First-principles data

Task: estimate the r2SCAN meta-GGA result for a Zn atom (bonded to 4 O at 1.91 to 2.02 Å) in a-InGaZnO$_4$ (low density, 5.53 g/cc) (defect-free, quenched sample 8) (remark: such values missed their lab check; a learned potential made the glass).
Answer: electric quadrupole interaction constant C_Q(⁶⁷Zn) 21.2 MHz and EFG tensor asymmetry 0.45